SevenNet-0 (machine-learned potential) gives VAlBi (P3₁12) a formation enthalpy of 0.3 eV per atom.
PBE predicts that the (110) surface of fluorite-type PtAl2 (Fm-3m) (8.4 Å film) has a surface energy of 1.3 J/m².